First-principles data

formula	space group	case	functional	remark	result
BaPdZnAs2	I-4m2	-	r2SCAN	-	density 6.832 g/cm³; mean distance to the nearest neighbour 2.725 Å; lattice constant a 4.237 Å; lattice constant c 12.43 Å; mean distance from the Pd site to its 4 nearest neighbours 2.546 Å
TaZr3C2N2	P-6m2	at the lattice parameters of TaNb3C2N2	r2SCAN	-	resistivity from phonons at 300 K (in the basal plane) 32.99 μΩ cm; resistivity from phonons at 300 K (along c) 23.06 μΩ cm; electron-phonon coupling constant λ 0.655; electrons' mean free path at 300 K 5.622 nm
Ta5V	P4/mmm	-	SOGGA	-	density of states within about 0.4 eV of the Fermi level 1.368 states/eV per atom
HfCoGe2	P4/nmm	-	PBEsol	without LO-TO splitting	highest zone-center phonon 310 cm-1